Calculated properties

Task: estimate the HSE06 on r²SCAN geometries result for an H atom (neighbours Zn at 1.62 Å (which has 2 O), Zn at 1.69 Å (3 O); nearest O at 2.67 and 2.75 Å) at an O vacancy holding one H (charge 0; as H on metal; the missing O was bonded to 1 Ga and 2 Zn; nearest metals Zn at 1.2 Å, Ga at 1.7 Å, Zn at 2.5 Å, Zn at 3.3 Å and Ga at 3.4 Å) in amorphous Ga-Zn oxide (Ga:Zn = 1:2) (remark: a learned potential made the glass; it may ionize in a larger cell; this form is never the stable one in HSE06).
Answer: local s spin magnetization inside the PAW sphere 0.051 electrons

Task: estimate the DFT-r2SCAN result for a Ga atom (neighbours O at 1.82, 1.85 and 1.91 Å; H at 1.60 Å; nearest metal In at 2.94 Å; 1.6 Å from the defect) at an O vacancy holding one H (charge 0; as H on metal; the missing O was bonded to 1 In and 2 Ga; nearest metals Ga at 2.0 Å, Ga at 2.3 Å, In at 2.4 Å, In at 2.7 Å and In at 3.5 Å) in amorphous In-Ga oxide (In:Ga = 1:1) (remark: a learned potential made the glass; this form is never the stable one in HSE06).
Answer: local s spin magnetization inside the PAW sphere 0.007 electrons, p component of the local spin magnetization in the PAW sphere 0.010 electrons and d contribution to the atomic spin moment inside the PAW sphere 0.003 electrons

Q: What does HSE06 on r²SCAN geometries give for an O atom (neighbours In at 2.06 Å (which has 4 O), In at 2.09 Å (6 O), Zn at 2.14 Å (5 O); 3.47 Å from the defect) at an O vacancy with one H 3.0 Å away (charge 0; as H on metal; the missing O was bonded to 1 In, 1 Ga and 1 Zn; the metals nearest to the vacant site are Zn at 1.7 Å, In at 2.1 Å, Ga at 2.5 Å, Zn at 3.2 Å and Zn at 3.5 Å) in amorphous InGaZnO4 (cooled at 270 K/ps) (remark: a learned potential made the glass; this form is never the stable one in HSE06)?
A: The local s spin magnetization inside the PAW sphere is 0.009 electrons and the p component of the local spin magnetization in the PAW sphere is 0.119 electrons.

Task: estimate the LAK on r²SCAN geometries result for a Zn atom (neighbours O at 1.95, 1.99 and 2.07 Å; nearest metal Ga at 2.84 Å; 1.66 Å from the defect) at an O vacancy (charge +1; the missing O was bonded to 2 Ga and 1 Zn; nearest metals Ga at 1.7 Å, Zn at 1.7 Å, Ga at 2.9 Å, Ga at 3.1 Å and Ga at 3.3 Å) in amorphous multicomponent oxide with In, Ga and Zn cations in a mole ratio of 1:4:1 (remark: a learned potential made the glass; this form is never the stable one in HSE06).
Answer: local s spin magnetization inside the PAW sphere 0.019 electrons, p component of the local spin magnetization in the PAW sphere 0.020 electrons and d contribution to the atomic spin moment inside the PAW sphere 0.019 electrons

Task: estimate the HSE06 on r²SCAN geometries result for an H atom (neighbours In at 1.91 Å (which has 3 O), Zn at 1.99 Å (4 O), Zn at 2.07 Å (4 O); nearest O at 2.47 and 2.48 Å) at an O vacancy with one H 3.6 Å away (charge 0; as H on metal; the missing O was bonded to 3 In; the metals nearest to the vacant site are In at 2.0 Å, In at 2.0 Å, In at 2.7 Å, In at 3.4 Å and In at 3.5 Å) in amorphous In-Zn oxide (In:Zn = 2:1) (remark: a learned potential made the glass; it may ionize in a larger cell; this form is never the stable one in HSE06).
Answer: local s spin magnetization inside the PAW sphere 0.012 electrons

Q: What does HSE06 on r²SCAN geometries give for an H atom (neighbours Zn at 1.79 Å (which has 4 O), In at 2.03 Å (4 O); nearest O at 2.67 and 2.70 Å) at an O vacancy with one H 2.6 Å away (charge 0; as H on metal; the missing O was bonded to 3 In; the metals nearest to the vacant site are In at 2.0 Å, In at 2.1 Å, In at 2.3 Å, Zn at 3.3 Å and Zn at 3.3 Å) in indium zinc oxide (amorphous, 5 In per 1 Zn) (remark: a learned potential made the glass; it may ionize in a larger cell; this form is never the stable one in HSE06)?
A: The local s spin magnetization inside the PAW sphere is 0.008 electrons.

Q: What does LAK on r²SCAN geometries give for an In atom (neighbours O at 2.03 and 2.05 Å; H at 2.30 Å; nearest metal Zn at 3.17 Å; 2.3 Å from the defect) with the most spin in its sphere at an O vacancy holding one H (charge 0; as H on metal; the missing O was bonded to 1 In and 2 Zn; nearest metals Zn at 1.8 Å, Zn at 1.9 Å, In at 2.5 Å, Zn at 2.8 Å and In at 3.0 Å) in amorphous multicomponent oxide with In, Ga and Zn cations in a mole ratio of 1:1:4 (remark: a learned potential made the glass; this form is never the stable one in HSE06)?
A: The local s spin magnetization inside the PAW sphere is 0.197 electrons, the p component of the local spin magnetization in the PAW sphere is 0.097 electrons and the d contribution to the atomic spin moment inside the PAW sphere is -0.007 electrons.

Q: What does LAK on r²SCAN geometries give for an O atom (neighbours Ga at 1.88 Å (which has 5 O), In at 2.14 Å (6 O), In at 2.33 Å (6 O), In at 2.44 Å (4 O); 3.51 Å from the defect) at an O vacancy with one H 2.4 Å away (charge 0; as H on metal; the missing O was bonded to 1 In and 2 Ga; the metals nearest to the vacant site are In at 1.8 Å, In at 2.4 Å, Ga at 2.6 Å, Zn at 3.0 Å and Ga at 3.5 Å) in amorphous multicomponent oxide with In, Ga and Zn cations in a mole ratio of 2:1:1 (remark: a learned potential made the glass; this form is never the stable one in HSE06)?
A: The local s spin magnetization inside the PAW sphere is 0.004 electrons and the p component of the local spin magnetization in the PAW sphere is 0.034 electrons.

Q: What does DFT-r2SCAN give for a Zn atom (neighbours O at 1.96, 2.00 and 2.09 Å; nearest metal Zn at 2.75 Å; 2.11 Å from the defect) with the most spin in its sphere at an O vacancy holding one H (charge 0; as H on metal; the missing O was bonded to 4 Zn; nearest metals Zn at 2.0 Å, Zn at 2.0 Å, Zn at 2.1 Å, Zn at 2.3 Å and Zn at 3.5 Å) in gallium zinc oxide (amorphous, 1 Ga per 5 Zn) (remark: a learned potential made the glass; it may ionize in a larger cell; this form is never the stable one in HSE06)?
A: The local s spin magnetization inside the PAW sphere is 0.075 electrons, the p component of the local spin magnetization in the PAW sphere is 0.054 electrons and the d contribution to the atomic spin moment inside the PAW sphere is 0.008 electrons.

Task: estimate the LAK on r²SCAN geometries result for an O atom (neighbours Zn at 2.04 Å (which has 5 O), Zn at 2.06 Å (4 O), In at 2.08 Å (4 O), In at 2.33 Å (6 O); 2.31 Å from the defect) at an O vacancy with one H 4.3 Å away (charge 0; as H on metal; the missing O was bonded to 2 In and 2 Zn; the metals nearest to the vacant site are Zn at 1.9 Å, In at 2.1 Å, Zn at 2.2 Å, Zn at 2.6 Å and Zn at 3.2 Å) in amorphous multicomponent oxide with In, Ga and Zn cations in a mole ratio of 1:1:2 (remark: a learned potential made the glass; it may ionize in a larger cell; this form is never the stable one in HSE06).
Answer: local s spin magnetization inside the PAW sphere 0.005 electrons and p component of the local spin magnetization in the PAW sphere 0.054 electrons

Task: estimate the LAK on r²SCAN geometries result for a Zn atom (neighbours O at 2.01, 2.02 and 2.26 Å; H at 1.66 Å; nearest metal Ga at 2.85 Å; 1.66 Å from the defect) at an O vacancy holding one H (charge 0; as H on metal; the missing O was bonded to 2 Ga and 2 Zn; nearest metals Zn at 1.9 Å, Ga at 2.0 Å, Zn at 2.4 Å, Ga at 2.4 Å and Zn at 3.4 Å) in gallium zinc oxide (amorphous, 2 Ga per 1 Zn) (remark: a learned potential made the glass; it may ionize in a larger cell; this form is never the stable one in HSE06).
Answer: local s spin magnetization inside the PAW sphere 0.006 electrons, p component of the local spin magnetization in the PAW sphere 0.017 electrons and d contribution to the atomic spin moment inside the PAW sphere 0.014 electrons

Task: estimate the DFT-r2SCAN result for an O atom (neighbours Ga at 1.84 Å (which has 3 O), Ga at 1.88 Å (5 O), Ga at 1.98 Å (3 O); 2.39 Å from the defect) at an O vacancy with one H 3.4 Å away (charge 0; as H on metal; the missing O was bonded to 3 Ga; the metals nearest to the vacant site are Ga at 2.2 Å, Ga at 2.4 Å, Ga at 2.6 Å, Ga at 3.1 Å and Ga at 3.3 Å) in non-crystalline Ga₂O₃ (remark: a learned potential made the glass; this form is never the stable one in HSE06).
Answer: local s spin magnetization inside the PAW sphere 0.009 electrons and p component of the local spin magnetization in the PAW sphere 0.050 electrons